Simulation summary

Calculations on double perovskite Ba2LuSbO6 with r²SCAN, of the electrons alone, at long wavelengths yield an optical refractive index of 2.010 and a linear birefringence of 0.000.
With r²SCAN+rVV10, we obtain for LiBePdBr5 (space group Cm) a mean atomic volume of 25.4 Å³ per atom.
With r²SCAN+rVV10, we obtain for Ba2Zn3I (space group R-3m) a net spin moment of 0.00 μ_B/atom.
With PBEsol, we obtain for Hf2TlC (space group P63/mmc) a line resistivity at 8 nm linewidth and 300 K (square cross-section) of 18.9 μΩ·cm.
Calculations on HoAg2Al (space group Fm-3m) with r2SCAN (remark: 4f moments left out) yield a net spin moment of 0.00 μ_B/atom.
Calculations on Cs2Be2O3 (space group P21/c) with HSE06 yield a theoretical energy band gap of 4.90 eV.
With r²SCAN+rVV10, we obtain for Sr2PbLaI3 (space group P4/mmm) a mean atomic volume of 41.2 Å³ per atom.
Calculations on Ca2Pt2In (space group C2/c) with r2SCAN yield a solar absorption efficiency of a flat surface of 43 %, a −ε1/ε2 at 633 nm of 0.11, an optical reflectivity at a wavelength of 633 nm of 55 % and a visible light transmittance of a film 10 nm thick of 30 %.
Calculations on beta-K2CO3 (space group C2/c) with HSE06 yield a theoretical minimum direct energy gap of 5.52 eV and a mass density of 2.38 g/cm^3. Measurements on K2CO3 (monoclinic, P21/c) find a density of 2.428 g/cm³ (292 K).
Calculations on Sr2CeO4 (space group Pbam) with r2SCAN yield an ion-clamped dielectric constant (r²SCAN) of 4.08.
Calculations on RbEuS4 (space group P4/nbm) with r²SCAN+rVV10 yield a mass density of 4.05 g/cm^3, an energy relative to competing phases of 12 meV per atom, an energy of cohesion of 3.88 eV/atom and a density of states at the Fermi level of 0.70 per eV per atom.
Calculations on HgSnF6 (space group R-3) with r2SCAN yield a net spin moment of 0.00 μ_B/atom.
With DD-r²SCANH, we obtain for rhombohedral NdAl3(BO3)4 (remark: 4f levels left out) a theoretical energy band gap of 8.97 eV.
Calculations on Co2NiBe2B (space group Cmcm) with r2SCAN yield a mass density of 7.02 g/cm^3, an energy of cohesion of 4.94 eV/atom and a density of states at the Fermi level of 0.25 per eV per atom.
Calculations on Ca3Cd2 (space group P4/mbm) with PBE yield a mass density of 3.56 g/cm^3, an energy relative to competing phases of 8 meV per atom, an energy of cohesion of 1.73 eV/atom and a density of states at the Fermi level of 0.84 per eV per atom.
Calculations on AgC4N3 (space group P21/m) with r²SCAN+D4 yield a mean atomic volume of 15.3 Å³ per atom.
With Boltzmann equation in PET-MAD, on a structure that the potential relaxed and DFT didn't, we obtain for Rb3MoO4F (space group R3m) (temperature: 200) a mean LTC at 200 K (phonon Boltzmann equation, machine-learned force field) of 0.93 W/(m K), a highest principal lattice thermal conductivity at 200 K from the Peierls–Boltzmann equation with a machine-learned force field of 0.98 W/(m K), a smallest principal value of the MLIP-based BTE lattice thermal conductivity tensor at 200 K of 0.83 W/(m K), a ratio of largest to smallest principal lattice thermal conductivity at 200 K from the phonon Boltzmann equation with a machine-learnt potential of 1.19, a MLIP-BTE average κ_lat at 200 K with no isotope scattering of 0.94 W/(m K) and an avg. phonon linewidth/frequency (200 K, BTE, ML potential) of 7.4 %.
With r²SCAN+rVV10, we obtain for tetragonal TlInSe2 an effective hole mass mh* along the direction of largest mass of 1.64 mₑ, a vertical energy spacing from the valence band edge to the next band below of 0.98 eV, a smallest splitting between the lowest and next conduction bands near the conduction band minimum of 1.43 eV, a minimum splitting between the top two valence bands near the VBM of 0.93 eV and a limited electron density-of-states effective mass of 0.43 mₑ.
With r2SCAN, we obtain for Cu2Si3P5 (space group I-4m2) a formation energy per atom of -0.18 eV/atom.
Calculations on NaScTiO4 (space group Pnma) with r2SCAN yield a mean atomic volume of 11.1 Å³ per atom.
Calculations on NiSi3P4 (space group I-42m) with a learned potential, quasi-harmonic to first order, on a structure that the potential relaxed and DFT didn't yield an average linear thermal expansion coefficient at room temperature (machine-learning potential) of 3.9 ppm/°C, an average linear CTE (300–1000 K, MLIP) of 5.1 ppm/°C, a mean Grüneisen constant at room temperature using a machine-learned force field of 0.72, a thermal pressure coefficient αK_T at room temperature (MLIP) of 1.39 MPa/K, a linear thermal expansion coefficient along the a axis at room temperature from a machine-learning potential of 4.0 ppm/°C and a linear thermal expansivity parallel to b at room temperature (machine-learned force field) of 4.0 ppm/°C.
With r²SCAN+rVV10 with independent particles and HSE06's gap, where absorption reaches 1 per μm, we obtain for ClF (space group P21/c) (remark: 0.62 eV above the gap) an absorption onset (α = 1 μm⁻¹) of 4.43 eV.
With r2SCAN, we obtain for MgAl2Cl6 (space group R-3) a formation energy per atom of -1.72 eV/atom.
Calculations on Zr2NbCN2 (space group I4/mmm) with the learned potential PET-MAD, at its own relaxed structure and not DFT's yield a V0 (MLIP-relaxed structure) of 11.98 Å³ per atom, a formation energy from a machine learning potential at its own optimized geometries of -1.497 eV/atom and a MLIP energy above competing phases (MLIP-relaxed structures) of 15 meV per atom.